DFT results

K₂Li₂SnTe₄ in C222 was studied in HSE06, where its theoretical VBM–CBM gap equals 1.58 eV. Within HSE06+D3, YFI₂ in P6₃/mmc ((11-20) biaxial strain, ε = +1.5%) is found to have a theoretical smallest valence-to-conduction band gap at the same k-point of 3.587 eV, a total energy per atom referenced to zero strain of 1.305 meV/atom and an average of the two in-plane principal stresses (tension taken as positive) of 0.552 GPa. Within MACE-MPA-0 (machine-learned potential), Li₂InAlSe₃S in P1 is found to have an average volume per atom of 24.4 Å³ per atom. Hf₂TaSi₆ in C222 was studied in HSE06, where its density of electronic states g(E) within roughly 0.2 eV on either side of the Fermi level equals 0.214 states/eV per atom. Na₂PtI₂Br₄ in P-1 was studied in HSE06+D3(BJ), where its CBM effective mass equals 1.02 m_0. Al₂NP in P-4m2 was studied in HSE06, where its theoretical VBM–CBM gap equals 0.00 eV. Ir₂PdGa₃ in P4/mmm was studied in r2SCAN, where its density of electronic states g(E) within roughly 0.2 eV on either side of the Fermi level equals 0.229 states/eV per atom, its polarization-averaged intraband plasma energy equals 5.894 eV, its basal-plane Drude plasma energy ħω_p equals 5.523 eV, its ħω_p,c equals 6.575 eV, its direction-averaged ρλ equals 13.76 10⁻¹⁶ Ω m² and its in-plane ρ0 × λ (⊥ c) equals 15.25 10⁻¹⁶ Ω m². Zn4SeS2Te in Cm (+2.4% uniaxial strain along [100]) was studied in r²SCAN+D4, where its theoretical smallest valence-to-conduction band gap at the same k-point equals 1.154 eV. Within r2SCAN, Sr2AuO2Cl in R-3m (on the lattice of Sr2AuO2Br) is found to have a lowest zone-centre optic mode frequency (negative when imaginary) of 48.79 cm^-1, a ⟨ε∞⟩ of 3.442, a long-wavelength index of refraction (isotropic average) of 1.855 and an optical anisotropy Δn (ne − no) of -0.019. Within HSE06, TiMo4 in R-3m is found to have a ΔEf of -0.13 eV per atom. Mg4ZnO5 in Immm (-2% biaxial strain in the (010) plane) was studied in LDA, where its average volume per atom equals 8.9 Å³ per atom. Within r²SCAN+rVV10, Sc₂Se₃ in P-3m1 is found to have a ΔEf of -1.91 eV per atom. Ti2Se3 in R-3c was studied in rSCAN (remark: doubtful: it includes the strain energy of another functional's geometry), where its ΔEf equals -1.30 eV per atom. BaSnO3 in Cmcm was studied in PBEsol (remark: without LO-TO splitting), where its highest-frequency Γ mode without LO–TO splitting equals 776 cm^-1. In experiments on BaSnO3 (cubic perovskite, Pm-3m), the highest zone-centre phonon is 723 cm⁻¹ (single crystal, LO3 mode, flux-grown, far-IR spectroscopy). Within r2SCAN, BaSnSSe in Pmm2 (in the SrSnSSe lattice) is found to have a theoretical smallest valence-to-conduction band gap at the same k-point of 0.255 eV. Hf₂WN in Immm was studied in r²SCAN+SOC, where its density of electronic states g(E) within roughly 0.2 eV on either side of the Fermi level equals 0.556 states/eV per atom and its average vF equals 2.982 10⁵ m/s.